DFT results

Formula & Space group & Case & Functional & Remark & Conduction band minimum below the vacuum level [eV] \\
\hline
AgCuF$_{3}$ & #62 & (100) surface, 8.3 Å film & r2SCAN meta-GGA & doubtful & 6.03 \\
Hf2S3Se & Pm & sheet, 3 layers & HISS+SOC & doubtful & 5.03 \\